DFT results

GGA-PBEsol predicts that Rb2MnI6 (Fm-3m) (remark: without LO-TO splitting) has a highest Γ-point phonon frequency of 209 cm^-1. GGA-PBEsol gives orthorhombic intermetallic Ti4PtNiAl6 (Imm2, orthorhombic) (+0.5% biaxial strain in the (001) plane) a density of electronic states g(E) within roughly 0.4 eV on either side of the Fermi level of 0.714 states/eV per atom, a strain energy per atom of 0.561 meV/atom and a mean in-plane normal stress in the tension-positive convention of 1.109 GPa.